1. D03 Fe3Co (Fm-3m, cubic): r²SCAN cell volume per atom 11 Å^3/atom